Computed values

Compound & Space group & System & Method & Remark & Highest zone-center phonon frequency [cm-1] \\
\hline
MnCo2Al4 & R-3m & - & GGA-PBEsol & not the ground state; without LO-TO splitting & 387 \\
La$_{2}$AsTe & R$\bar{3}$m, no. 166 & (11$\bar{2}$0)-plane biaxial strain: -0.5% & GGA-PBEsol & without LO-TO splitting & 177 \\
Na2SnGeCl6 & R3 & -1% uniaxial strain along [1-100] & GGA-PBEsol & without LO-TO splitting & 267 \\
TaNa$_{3}$S$_{2}$Se$_{2}$ & Fmm2, no. 42 & - & HSE & without LO-TO splitting & 437 \\